Calculated properties

formula; symmetry; system; method; remark; nearest-neighbour Cd–O distance, charge state +3 [Å]; magnitude of the Cd displacement from its lattice site for defect charge +3 [Å]; nearest-neighbour Cd–O distance, charge state +2 [Å]; magnitude of the Cd displacement from its lattice site for defect charge +2 [Å]; nearest-neighbour Cd–O distance, charge state +1 [Å]; magnitude of the Cd displacement from its lattice site for defect charge +1 [Å]
ferroelectric lithium tantalate; R3c, #161; cadmium substituting for tantalum; HSE06; this charge state isn't settled; 2.11; 0.07; 2.11; 0.07; 2.10; 0.11